Calculated properties

Formula	Symmetry	System	Functional	Remark	Result
amorphous In-Ga-Zn-O (In:Ga:Zn = 1:3:6)	-	H atom (neighbours Zn at 1.58 Å (which has 2 O), Zn at 1.75 Å (3 O); nearest O at 2.57 and 2.84 Å) at an O vacancy holding one H (charge +1; as H on metal; the missing O was bonded to 1 Ga and 3 Zn; nearest metals Zn at 1.7 Å, Zn at 2.1 Å, Ga at 2.7 Å, Zn at 2.7 Å and Ga at 3.5 Å)	LAK on r²SCAN geometries	such values missed their lab check, which had only other elements; a learned potential made the glass	NQCC C_Q for ²H 0.078 MHz; asymmetry parameter of the nuclear quadrupole interaction 0.28
sinoite (Si2N2O)	-	molybdenum interstitial, ground-state configuration along the migration path	hybrid DFT (HSE06)	a rival form or path lies close; not checked against measurements	V_rel (q = +2, E_F = VBM) -1.8 Å3; relaxation volume ΔV_rel of the +2 charge state, Fermi energy at the conduction band edge 16.8 Å3
hydroxylated m-HfO2(-111) with terminal and bridging OH coverages of 2.3 and 2.3 nm⁻²	-	surface Hf atom (bonded to 6 O and H, and to C of the adsorbate; 1.8 Å below the adsorbate-free surface's top heavy atom) beside intact adsorbed BMe3, surface coverage 0.76 nm⁻²	r²SCAN+rVV10	-	length of the shortest hafnium–oxygen bond 2.02 angstrom; largest bond length d(Hf–O) 2.25 angstrom; bond distance R(Hf–H) 2.34 angstrom; length of the Hf-C bond to the adsorbed species 2.90 angstrom
surface reaction N2H4(ads) → 2 NH2(ads) on Ir(111) with PF3 preadsorbed at a coverage of 2.9 nm⁻²	-	surface cell area 1.03 nm²	RPBE//rev-vdW-DF2	the barrier may be too low, as DFT didn't follow the whole path; any barrier to entering the layer is left out	energy of the activated complex relative to the reactant in the gas phase -0.44 eV
reaction Rh(EtCp)(chd)* → Rh(cyclo[CH2CHCHCHCHCH])(EtCp)* + H* on Rh(211) precovered with 7.3 CO per nm²	-	1.78 nm² cell, chd: 1,3-cyclohexadiene	rev-vdW-DF2	the barrier may be far too high, as the path may not begin at the reactant's lowest pose; the barrier may be too low, as DFT didn't follow the whole path	length of the breaking C-H bond in the transition state 1.56 angstrom; imaginary frequency of the transition state (magnitude, rigid slab) 873 cm-1; q_ads(TS), net Bader charge 0.74 e; ZPE difference between transition state and initial state -0.22 eV
alpha-Al2O3	R-3c, rhombohedral	carbon replacing oxygen, net magnetization 1 μB (q = +3), 0 μB (q = +2)	hybrid DFT (HSE06)	it has rearranged away from the named sites	charge-state transition level (3+/2+) referenced to the VBM 2.33 eV; charge-state transition level (3+/2+) under the CBM 5.79 eV
elementary step CoCl2* → CoCl* + Cl* on CoSi(100) (Co/Si termination, I precoverage 5.1 nm⁻²)	-	surface cell area 1.17 nm²	r²SCAN+rVV10//rev-vdW-DF2	the same calculation in rev-vdW-DF2 missed its lab check on clean surfaces' barriers; the energy of spin polarization is rev-vdW-DF2's; the layer rearranges into a higher form than its reference, and a lower one may exist; the search may have missed a lower arrangement of the layer; the slab's lower magnetic state isn't used	E_a from the adsorbed reactant 0.61 eV; activation energy of the reverse reaction from the separately adsorbed products 0.52 eV
LaF3(0001)	-	reaction La* + 3 F* + 2 NH3(g) → La vacancy + LaF(NH2)2(g) + 2 HF(g) at a top La atom (originally bonded to 9 F), 1.33 nm² surface cell	rev-vdW-DF2//r²SCAN+rVV10	r2SCAN+rVV10 missed its lab check on which materials etch	overall reaction energy, normalized per atom removed 8.41 eV
BaTiO3-based perovskite alloy with 1 La on the Ba sublattice and 1 Al on the Ti sublattice per 8 formula units	-	unstressed R3m structure, one quasi-random configuration, a ≤ b ≤ c in pseudocubic notation	DFT (PBEsol)	not checked against measurements; the cell is polar, so this may be a frozen ferroelectric's response; includes local shifts around the defects	polarization P from ionic displacements and formal charges 14.1 μC/cm²
cubic Y2O3	Ia-3	Sc on Y's site, in its lowest form at each charge	HSEsol	not checked against measurements	relaxation volume of the defect with charge 0 -7.7 Å3; slope of the defect formation energy versus biaxial strain in the (001) plane (tensile positive) for charge state 0 74 meV/%; dE_f/dε for uniaxial stress ∥ [110] (ε > 0 in tension, q = 0, min. over orientations) 22 meV/%; maximum ∂E_form/∂ε over orientations, uniaxial tension along [110] with lateral relaxation, charge state 0 38 meV/%
molybdenum carbide (MoC)	P-6m2, hexagonal	manganese diffusing by the vacancy mechanism, on the C sublattice, in a pair with one C vacancy	DFT (r2SCAN)	-	Bader charge of Mn in the lowest-energy configuration -0.10 e; magnetic moment of Mn in the lowest-energy state 0 μB; ΔV_rel (ground state) 7.5 Å3; minimum Mn-C distance in the ground state 2.07 angstrom; minimum Mn-Mo distance in the ground state 2.20 angstrom
Pd2Al3	P-3m1	D513 structure, in shear on (0001) along [-12-10], other stresses relaxed	DFT (r2SCAN)	the indices depend on the axes' setting, which may be turned 180° about c from the usual one	lowest phonon frequency at 17.5% shear strain (small-supercell wavevectors, translational modes excluded, negative if imaginary) 2.32 THz
the aqueous cleavage of the Si-N bond of Si(NHSiH3)F2-NHSiH3 (a cluster model of silicon nitride) by OH⁻ with N(CH3)4⁺	-	3 further explicit waters, etchant at 1 mol/L, its parts already together, an alternative to the lowest path found, associative path	r²SCAN-D4/SMD//B3LYP-D4	this method missed its lab check; the vibrations don't confirm a saddle; ωB97M-V's Si-N barriers are far below those from measured etch rates	Δ‡G at 25 °C (greatest increase from the reactants or any preceding local minimum) 42.6 kJ/mol
hafnium zirconium oxide (HfZrO4)	Pc, monoclinic	pair made of tantalum replacing hafnium and the hydrogen interstitial, polar orthorhombic phase, Hf and Zr in alternate (001) planes, charge -2, atom: Hf with 7 O at 2.07 to 2.33 Å and 1 H at 2.11 Å, 2.1 Å from the defect	DFT (r2SCAN)	-	ground-state q_Bader(Hf) 2.57 e; Hf Bader charge variation ΔQ with respect to the perfect lattice -0.09 e
hydroxylated α-cristobalite SiO2(101) (single silanols, 4.9 OH/nm²)	-	band of the skeletal bend at Ru bonded to six C and O (mixed with the skeletal bend at C bonded to O and Ru; skeletal bend at CH bonded to two C and Ru; one mode per cell) at the reacting site after the step Ru(chd)(CO)3 → Ru(chd)(CO)2* + CO (chd = 1,3-cyclohexadiene), cell area 1.6 nm²	rev-vdW-DF2	such values missed their lab check in r2SCAN+rVV10; the product may have lower forms	harm. freq. 582 cm-1
the reaction RhCl2* → RhCl* + Cl* on Al/Rh-terminated RhAl(110) precovered with 7.9 CH per nm²	-	1.01 nm² cell	optB88-vdW//rev-vdW-DF2	the same calculation in rev-vdW-DF2 missed its lab check on clean surfaces' barriers; the barrier may be too high, as the path starts above the reactants' lowest state; the saddle has no imaginary mode on a rigid slab; the surface itself rearranges; the layer rearranges into a higher form than its reference, and a lower one may exist; the search may have missed a lower arrangement of the layer; the barrier may be too low, as DFT didn't follow the whole path	coverage-induced shift of the transition-state energy from its clean-surface value, both relative to the gas phase -0.22 eV
atomic O adsorbed as a layer on the Al-terminated (100) face of RuAl	-	O coverage of 5.6 atoms/nm²	r²SCAN+rVV10 on rescaled rev-vdW-DF2 geometries	the same calculation in rev-vdW-DF2 missed its lab check on pure metals	average binding energy per O with μ_O = E(H2O, g) − E(H2, g), negative if exothermic -1.16 eV
CH3NCH2(ads) → CH3NCH(ads) + H(ads) on Si-terminated Mo5Si3(110)	-	-	RPBE//rev-vdW-DF2	not checked against measurements	reaction energy relative to isolated adsorbed species, without coadsorbate interactions 0.13 eV
wurtzite AlN	P63mc	Zn on Al's site next to interstitial H, charge +1, spin 1/2, about Cs symmetry, nucleus: Al with 4 N at 1.86 to 1.94 Å, 1.94 Å from the atom with the most spin	PBEsol on HSE06 geometries	the isotropic part lacks core polarization	²⁷Al isotropic hyperfine coupling constant -11.8 MHz; axial part b of the aluminum-27 hyperfine interaction (A∥ = A_iso + 2b) 0.66 MHz
gaseous SiCl3(NiPr2)	-	name: trichloro(diisopropylamino)silane	binary-encounter-Bethe (BEB) theory on G0W0 levels//ωB97X-D3(BJ)	not checked against measurements	rate coefficient for ionization by electron impact (Maxwell–Boltzmann distribution, k_BT_e = 2 eV) 5.7e-16 m³/s; rate coefficient for ionization by electron impact (Maxwell–Boltzmann distribution, k_BT_e = 3 eV) 5.3e-15 m³/s; rate coefficient for ionization by electron impact (Maxwell–Boltzmann distribution, k_BT_e = 5 eV) 3.9e-14 m³/s; rate coefficient for ionization by electron impact (Maxwell–Boltzmann distribution, k_BT_e = 10 eV) 2.2e-13 m³/s
adsorbate-free Re(0001) surface	-	ordered monolayer of the carboxylic acid C13H26O2 (R-COOH → RCOO* + ½ H2, R = dodecyl), molecular coverage 5.08 nm⁻², 1 per periodic cell	rev-vdW-DF2	this kind of calculation missed its lab check; such changes were mostly too negative	WF shift vs. uncoated substrate -1.90 eV
antipolar orthorhombic (Pbca) ZrO2 with N on 1.56% of the anion sites and H on 1.56% of the anion sites	-	Zr32O62NH cell at its equilibrium lattice parameters	r²SCAN+rVV10	-	effective coordination of Zr atoms 6.8; mean bond distance of Zr to its bonded neighbours 2.150 angstrom; effective coordination of O atoms 3.4; mean bond distance of O to its bonded neighbours 2.147 angstrom; effective coordination of N atoms 4.0; mean bond distance of N to its bonded neighbours 2.139 angstrom
post-reaction complex for the gas-phase ligand metathesis Mo(CH3)F5 + Al(CH3)3 → Mo(CH3)2F4 + Al(CH3)2F	-	S = 0	ωB97X-D3(BJ)	-	d(Mo–F) for the bond broken by the reaction 2.15 angstrom; Mayer bond order for the molybdenum–fluorine bond that undergoes cleavage in the reaction 0.40; d(Al–C) for the bond broken by the reaction 4.32 angstrom; Mayer bond order for the aluminum–carbon bond that undergoes cleavage in the reaction 0.00; Mo–C distance (bond formed in the reaction) 2.10 angstrom; Mayer bond index of the Mo-C bond that the reaction creates 1.14
polar orthorhombic (Pca21) ZrO2 with Y on 12.5% of the cation sites and compensating vacancies on 3.12% of the O sites	-	clamped to the polar phase's (001) plane at +2% biaxial strain, in its own lowest orientation, one quasi-random Zr28Y4O62 cell	r²SCAN+rVV10	not checked against measurements; a more distorted form of the stress-free polar phase is lower	relative energy (polar Pca2_1 film = 0) -16.4 meV per formula unit